Calculated properties

Compound & Symmetry & System & Method & Remark & Result \\
\hline
zinc-blende boron nitride & - & migration of the Sn interstitial, +2 charge state & CCSD(T) embedded in RPA+ & this method missed its lab check & migration barrier (in all three dimensions) 7.11 eV \\
wurtzite zinc oxide & - & migration of the F_O–Vac_O pair, +1 charge state & HSE06 hybrid DFT & this method missed its lab check & migration barrier (within the (0 0 1) plane) 2.50 eV \\
polar orthorhombic hafnium oxide & - & migration of the Ti interstitial, +2 charge state, unpaired electrons: 2 & RPA+ on HSE06's orbitals & r2SCAN's barrier changed by +0.40 eV from the smaller supercell to the larger, so it may not be converged in the cell's size; If the spin changes on the way, to 0 unpaired electrons, the barrier in r2SCAN could be as low as 2.57 eV; In earlier runs, with structures that HSE06 relaxed itself, its barrier was 2.74 eV, so r2SCAN's may not suit this or the later methods; this method missed its lab check & migration barrier (along [0 0 1]) 2.83 eV \\
tetragonal zirconia & - & migration of the F_O–Vac_O pair, +3 charge state & r2SCAN meta-GGA & The guest and the vacancy have formal charges of one sign, so they may repel, and be kept together only by the definition; this method missed its lab check & migration barrier (within the (0 0 1) plane) 0.60 eV \\
ordered ferroelectric HZO & Pc & migration of the Br interstitial, -1 charge state & HSE06 hybrid DFT & In r2SCAN a form with the displaced host atom further from the guest, or the host further rearranged, lies up to 0.6 eV below the lowest compact form & migration barrier (along [1 0 0]) 1.13 eV \\
bixbyite yttrium oxide & - & migration of the Al interstitial, +1 charge state & r2SCAN meta-GGA & this method missed its lab check & migration barrier (in all three dimensions) 0.91 eV \\
corundum alumina & - & migration of the Ge interstitial, neutral & HSE06 hybrid DFT & this method missed its lab check & migration barrier (within the (0 0 1) plane) 1.92 eV \\
4H-silicon carbide & - & migration of the Ge interstitial, neutral & RPA+ on HSE06's orbitals & this method missed its lab check & migration barrier (within the (0 0 1) plane) 1.80 eV \\
C & - & Mo migration by the interstitial mechanism, diamond-cubic, charge 0 & RPA+ on HSE06's orbitals & At the highest saddle the closed shell isn't the lowest electronic state; The program warned of excitonic_instability & migration barrier (in all three dimensions) 4.33 eV \\
wurtzite aluminum nitride & - & migration of the La_Al–Vac_Al pair, -3 charge state & HSE06 hybrid DFT & this method missed its lab check & migration barrier (within the (0 0 1) plane) 3.27 eV \\
wurtzite gallium nitride & P63mc & migration of the Ti interstitial, +3 charge state, unpaired electrons: 1 & HSE06 hybrid DFT & - & migration barrier (within the (0 0 1) plane) 2.00 eV \\
zinc-blende indium phosphide & F-43m & migration of the Li interstitial, +1 charge state & HSE06 hybrid DFT & - & migration barrier (in all three dimensions) 0.62 eV \\